Simulation summary

HSE06 on r2SCAN geometries run on amorphous In-Ga-Zn oxide (In:Ga:Zn = 4:2:3), O atom (bonded to 2 In and 1 Ga at 1.91 to 2.16 Å), defect-free, quenched sample 4 (remark: such values missed their lab check; a learned potential made the glass) finished: C_Q(¹⁷O) = 4.05 MHz
HSE06 run on monoclinic P21/c ZrO₂ doped with 25% Sn on the cation sites, fully relaxed, single Zr₂₄Sn₈O₆₄ SQS (remark: not checked against measurements) finished: calculated energy band gap (counting any defect levels) = 5.1 eV
r2SCAN on rescaled PBEsol geometries run on cobalt monoaluminide in Pm3̄m, suspended (110)-oriented film, 0.8 nm in thickness,, 4 atomic planes, ordered array of 8.9 N adatoms per nm² on the upper surface, at 300 K, current flow in the [001] direction (remark: not checked against measurements) finished: ballistic electrical conductance per unit width with a rigid -0.2 eV shift of the Fermi level = 7.33 G₀/nm, ballistic electrical conductance per unit width with a rigid -0.1 eV shift of the Fermi level = 4.71 G₀/nm, ballistic electrical conductance per unit width with a rigid +0.1 eV shift of the Fermi level = 5.81 G₀/nm, ballistic electrical conductance per unit width with a rigid +0.2 eV shift of the Fermi level = 5.06 G₀/nm
transition-state theory on r2SCAN-D4//PBE0-D3(BJ) with Lindemann falloff run on the gas-phase reaction SiI3OH → SiI2O + HI (remark: the same calculation in ωB97M-V missed its lab check on main-group rates; the saddle lies below the separated products) finished: common logarithm of the gas-phase rate coefficient in s⁻¹ at 300 °C, N₂ pressure 100 Pa = -6.5
r²SCAN run on amorphous In-Ga-Zn oxide (In:Ga:Zn = 2:1:3), O atom (bonded to 2 In and 2 Zn; 3.20 Å from the defect) at an O vacancy holding one H (charge -1; as H on metal; the missing O was bonded to 1 In, 2 Ga and 1 Zn; nearest metals Ga at 1.3 Å, In at 1.7 Å, Zn at 2.7 Å, Ga at 3.1 Å and Zn at 3.3 Å) (remark: not checked against measurements; a learned potential made the glass; metals trap two of the electrons, and in HSE06 such forms are almost never as stable as charge +1; without the cell's charged background, about 0.2 eV higher per unit of positive charge; with the core hole its sign may differ) finished: O 1s XPS binding energy shift (initial-state approximation) referenced to the mean of all O sites in the defect-free film = 0.10 eV, initial-state oxygen 1s core-electron binding energy minus that of the same atom without the defect = -0.26 eV
ωB97M-V//ωB97X-D3(BJ) run on unimolecular decomposition of SnHCl₂(g) to SnCl₂(g) and H(g) (remark: not checked against measurements) finished: dissociation energy at 0 K = 1.05 eV
CCSD(T)//ωB97X-D3(BJ) run on gas-phase dissociative ionization e⁻ + HNEt2 → CH3CHNHCH2CH3 + H⁺ + 2 e⁻, parent molecule: diethylamine finished: reaction threshold energy from thermochemistry at 0 K = 17.50 eV
HSE06-D3(BJ)//r2SCAN+rVV10 run on amorphous SiO₂ with a surface OH concentration of 4.1 × 10¹⁴ cm⁻², etch step (*O)2Si(OH)2 + HCOOH(g) → (*O)Si(OCHO)(OH)2 + *OH (HCOOH breaking the Si-O back bond; once the site has reacted with 1 H2O), initial d(Si-O) = 1.61, 1.63, 1.63, 1.63 Å at the reacting Si, 1.63 Å bond broken, cell area 1.45 nm² (remark: r2SCAN+rVV10 missed its lab check on barriers; one patch of a glass that a learned potential made; one site of one small amorphous model; the surface is metastable, as it has a lower form) finished: activation barrier relative to the adsorbed reactants = 1.49 eV, energy of the transition state with respect to the infinitely separated reactants = 0.62 eV, activation energy of the reverse reaction = 0.61 eV
ωB97M-V/C-PCM//B3LYP-D4 run on aqueous oxidation of the Si-Si bond of SiH2-SiH2 in the ring SiH2(SiH2)3 (a cluster model of amorphous silicon) by peracetic acid, extra explicit H2O: 3, etchant: 1 M, path: alternative to the lowest found, mechanism: one-step oxidation (remark: this method missed its lab check) finished: Gibbs energy of activation at 25 °C taken as the largest increase from the reactants or any preceding minimum = 106.9 kJ mol⁻¹
harmonic transition-state theory on optB88-vdW//rev-vdW-DF2 run on reaction Ru(EtCp)(dmpd)* + O* → Ru(cyclo[C(CHCH3)CHCHCHCH])(dmpd)* + OH* on Ru(0001) precovered with 7.5 O per nm², 1.59 nm² cell, dmpd: 2,4-dimethylpentadienyl (remark: the same calculation in rev-vdW-DF2 missed its lab check on clean surfaces' barriers; the barrier may be too high, as the path starts above the reactants' lowest state; may be too fast, as any rise to the separated fragments isn't counted) finished: log₁₀(k1/s⁻¹), forward step, per site with θ = 1 for each adsorbed reactant, T = 200 °C = -1.0, log₁₀(k1/s⁻¹), forward step, per site with θ = 1 for each adsorbed reactant, T = 300 °C = 1.6, log₁₀(k1/s⁻¹), forward step, per site with θ = 1 for each adsorbed reactant, T = 400 °C = 3.5
PBE0-D3(BJ)//ωB97X-D3(BJ) run on the gas-phase ligand exchange MoOCl3 + Al(CH3)3 → MoO(CH3)Cl2 + Al(CH3)2Cl (remark: not checked against measurements) finished: heat of reaction ΔH at 298 K = -77.1 kJ mol⁻¹
RPBE run on In diffusion along the Σ5 (210)[001] symmetric tilt grain boundary in fcc Cu (remark: the same calculation in r2SCAN missed its lab check) finished: substitutional In energy relative to the most stable In site there = 0.08 eV, energy of the In–vacancy pair on the Cu lattice sites above the In ground-state configuration there = 0.00 eV, ΔE_int for In (interstitial or interstitialcy, relative to the most stable In state there) = 0.33 eV
B3LYP-D4/C-PCM with no outer waters run on [SnCl(OH)₅]2- (solvent: water), octahedral, S = 0 finished: highest harmonic vibrational frequency = 3799 1/cm
B2GP-PLYP-D3(BJ)//ωB97X-D3(BJ) run on gas-phase dissociative electron attachment e⁻ + GeCl3(NMe2) → GeCl3⁻ + NMe2 (remark: not checked against measurements) finished: reaction threshold energy from thermochemistry at 0 K = -0.66 eV
LAK run on Ti vacancy in a stack of monoclinic HfO2(010) between TiN(001) electrodes, at a depth of 4.2 Å into the electrode from interface 1, bonded to 6 N, 9.4×10¹³ cm⁻² (remark: one site in one model; not checked against measurements) finished: formation energy at the electrode's Fermi level (against hcp Ti) = 2.65 eV
r²SCAN run on beta-Si3N4 in P63/m, Ti on Si's site next to a vacancy of N, charge +1, on the N site with 3 Si at 1.73 Å (remark: the vacancy's electrons may be shared out unevenly) finished: average Bader charge of 2 N atoms 3.1 Å from the defect center = -2.30 e, average Bader charge of 2 Si atoms 3.1 Å from the defect center = 3.09 e, average Bader charge of 2 N atoms 3.4 Å from the defect center = -2.30 e, Q_N (Bader, single atom at r = 3.6 Å from the defect centre) = -2.30 e
ωB97M-V/SMD//B3LYP-D4 run on second transition state in the aqueous cleavage of the Si-O bond of SiF3-OSi(CH3)3 (a cluster model of a silylated oxide or low-k film) by OH⁻, 3 further explicit waters, etchant at 1 mol/L, associative path; at this point: Si-O forms finished: bond order (Wiberg) of the Si–O linkage to the departing fragment = 0.61, IAO partial charge of the central Si = 1.97 e, net atomic charge of the leaving O from IAO population analysis = -1.00 e, WBI of the forming Si–O bond = 0.08
LDA run on Ti-alloyed polar Pca2₁ HfO₂ with Ti on 6.25% of cation sites, single-domain (001) epitaxial film at -3% in-plane biaxial strain, single Hf₃₀Ti₂O₆₄ SQS, 1 ∥ long axis, 3 ∥ polarization defined relative to the fluorite phase (remark: not checked against measurements) finished: piezoelectric coefficient e33 = -0.50 C/m², piezoelectric coefficient e31 = -0.63 C/m², piezoelectric coefficient e32 = -1.62 C/m², piezoelectric coefficient e15 = 0.05 C/m², piezoelectric coefficient e24 = 0.97 C/m²
HSE06 run on polar o-Hf₀.₅Zr₀.₅O₂ with 18.8% of the cations replaced by Tm and 4.69% of the O sites left vacant as compensation, fully relaxed, single Hf₁₃Zr₁₃Tm₆O₆₁ SQS (remark: not checked against measurements; the polar phase is strongly distorted) finished: mean high-frequency relative permittivity = 4.35
PBEsol on r2SCAN+rVV10 geometries run on Al in place of Hf at the 180° domain wall on (100) in polar orthorhombic (Pca21) Hf0.5Zr0.5O2, with the tetragonal pattern kept and the polar layers in register, cations ordered in planes that alternate along c, charge -1, defect at (0, 0, 0) of the non-polar parent's cell, one defect per 51 Å² of wall, wall moving with oxygen staying in its cation tetrahedron (remark: not checked against measurements; the fixed cell favours places midway through a step; depends on the cell's width; uncorrected for its images' field, which can attract the wall) finished: easier-direction activation barrier for a domain-wall step across the defect = 0.106 eV, energy barrier for the domain wall to step through the defect in the harder direction = 0.109 eV, highest overall energy barrier for domain-wall motion past the defect in the easier direction = 0.310 eV, overall energy barrier for the domain wall to pass the defect, harder direction = 0.340 eV
r²SCAN run on ZrO₂ (polar orthorhombic, No. 29) doped with Y on 6.25% of cation sites and F on 3.12% of anion sites, stress-free, one Zr₃₀Y₂O₆₂F₂ SQS, homogeneous ferroelectric reversal along the tetragonal-mediated path (remark: the same calculation in r2SCAN+rVV10 missed its lab check; real films switch at far lower fields) finished: Ec (intrinsic, max. path slope, forward) = 9.5 MV/cm, theoretical intrinsic coercivity from the steepest slope of the polarization-reversal path, backward = 8.6 MV/cm
rev-vdW-DF2 run on NbBr₂(a) → NbBr(a) + Br(a) on the Si-terminated (101̄2) face of NbSi₂ finished: Nb–Br distance in the transition state, breaking bond = 3.42 Å, rigid-slab imaginary frequency at the first-order saddle point, given as a positive number = 22 1/cm, q_ads(TS), net Bader charge = -0.03 e, ΔZPE‡ (forward) = -0.01 eV
HSE06 run on interstitial H near the SiO₂/Si(110) interface, 0.0 Å into Si from interface 2, 1 O bond(s) at q = +1, 1 Si bond(s) at q = -1 (remark: one site in one model; one charge is only metastable; its depth differs with its charge; this method missed its lab check; includes rebonding) finished: vertical charge transition level above the Si VBM (charge 0 → +1) = -0.12 eV, lattice relaxation energy following the vertical 0 → +1 transition = 1.27 eV, configuration-coordinate difference ΔQ between the +1 and 0 charge states = 6.0 amu^½ Å
r2SCAN-D4/SMD//B3LYP-D4 run on aqueous cleavage of the Sn-O bond of Sn(CH3)(OH)2-OSn(OH)2CH3 (a cluster model of a tin-oxo resist) by H2O2 (keeping its O-O bond), 3 additional explicit water molecules, 1 M etchant, pathway in which the metal first binds the incoming group (remark: this method missed its lab check; includes the metal's uptake of water; the metal may hold too few waters; forms with a further bridge, which can be much lower, were left out) finished: complexation free energy at 25 °C (reactant complex minus separated reactants) = -16.2 kJ mol⁻¹, relative Gibbs free energy of TS1 (Sn-O bond forming and 2 H transfers, 25 °C, separated reactants set to zero) = -19.6 kJ mol⁻¹, Gibbs free energy of the first intermediate (bond intact, new non-water ligand on the metal) relative to the separated reactants at 25 °C = -23.3 kJ mol⁻¹, ΔG(separated reactants → TS2) at 25 °C with 2 H transfers in TS2 = -8.3 kJ mol⁻¹, relative free energy of the bond-intact second intermediate bearing a new non-aqua ligand on the metal (25 °C, sum of isolated reactants set to zero) = -18.2 kJ mol⁻¹, Gibbs free energy of TS3 (Sn-O bond cleavage) relative to the separated reactants at 25 °C = 4.0 kJ mol⁻¹